Simulation summary

An O atom (bonded to 2 In and 1 Ga; 2.79 Å from the defect) at an O vacancy holding one H (charge -1; as H on metal; the missing O was bonded to 2 Ga and 1 Zn; nearest metals Zn at 1.5 Å, Ga at 1.7 Å, Ga at 2.1 Å, In at 3.3 Å and In at 3.8 Å) in low-density a-InGaZnO4 (ρ = 5.24 g/cm³) was studied in r2SCAN (remark: such values missed their lab check; a learned potential made the glass; metals trap two of the electrons, and in HSE06 such forms are almost never as stable as charge +1), where its C_Q(¹⁷O) equals 3.62 MHz and its asymmetry parameter of the nuclear quadrupole interaction equals 0.89.